{"formula": "In3P2As", "sg": "#44", "xc": "DFT (PBEsol)", "lowest optical-branch frequency at the BZ center (negative for an imaginary mode) [cm^-1]": 55.88}
{"formula": "Ta5NbN3", "sg": "#8", "xc": "r2SCAN meta-GGA", "mean atomic volume [Å³ per atom]": 13.3}
{"formula": "CeO2", "sg": "I41/amd", "case": "neutral Ce vacancy, 30-atom cell", "xc": "r²SCAN+D3(BJ)-ATM", "remark": "doubtful: the moment doesn't fit the electron count, so bands are partly filled on this k-mesh", "net spin magnetisation per cell [Bohr magnetons]": 3.867, "highest spin moment of any atom [Bohr magnetons]": 0.308}
{"formula": "ordered In0.5Ga0.5S", "sg": "#160", "xc": "PBE+D3(BJ)", "me* [m_e]": 0.16}
{"formula": "zirconium disilicide", "sg": "#70", "case": "germanium substituting for silicon, 1 in 24", "xc": "DFT (PBEsol)", "density of electronic states g(E) within roughly 0.4 eV on either side of the Fermi level [states/eV per atom]": 0.352}
{"formula": "Y2O2Se", "sg": "I4/mmm", "xc": "MACE-MPA-0 (machine-learned potential)", "mean atomic volume [Å³ per atom]": 17.9}
{"formula": "ordered Ta0.5Nb0.5Ru", "sg": "#123", "case": "zirconium substituting for tantalum, 1 in 8", "xc": "r2SCAN meta-GGA", "remark": "doubtful: it includes the strain energy of another functional's geometry", "substitution energy E_sub [eV]": -0.23}
{"formula": "TaNb2Ge6", "sg": "#21", "xc": "DFT (PBE)", "formation energy from the elements [eV per atom]": -0.32}